Computed values

Compound & Symmetry & System & Method & Remark & Mean electron mass [electron masses] & observed \\
\hline
InSc₃O₆ & Pm & - & PBE & - & 0.53 & - \\
α-cesium fluorosulfinate & Pnma & - & WC & doubtful: the k-points may have missed a band edge, or a crossing of bands & 4.81 & - \\
In5AlP5As & P3m1 & +0.8% uniaxial strain along [1-100] & r2SCAN & - & 0.08 & - \\
beta-trimagnesium diarsenide & P-3m1 & +2% (10-10) biaxial strain & PBE & doubtful & 0.24 & - \\
ordered Mg₀.₅Zn₀.₅O & Pmmn & +3.6% [001] uniaxial strain & r2SCAN & - & 0.29 & - \\
Ga3Al2Sb5 & Imm2 & - & PBEsol & - & 0.04 & - \\
ordered Cd₂P₃I₀.₅Cl₀.₅ & C2 & - & r2SCAN & - & 0.33 & - \\
Li2Nb4O11 & C2/m & - & r2SCAN+D3(BJ) & doubtful & 1.38 & - \\
In2ScAlN4 & Pm & on the lattice of In2GaAlN4 & PBE & - & 0.21 & - \\
ordered Si₀.₅Sn₀.₅ & F-43m & - & revPBE & doubtful: the gap is so narrow that the bands may be inverted & 0.01 & - \\
ordered Cd₀.₅Zn₀.₅S & P-6m2 & - & LDA & doubtful & 3.11 & - \\
Cd₂ZnTe₃ & Imm2 & -2% (010) biaxial strain & PW91 & - & 0.07 & - \\
ordered Sc₀.₇₅In₀.₂₅N & R-3m & - & r2SCAN & - & 0.46 & - \\
NaBiTi2O6 & R3 & at 4 GPa & LDA & doubtful & 1.15 & - \\
SnO2 & P6222 & - & TPSS & - & 0.36 & SnO2 (P42/mnm): electron mass 0.3 m_e (density-of-states) \\
TiSi₃O₈ & R-3m & -1.5% (11-20) biaxial strain & LDA & doubtful & 3.48 & - \\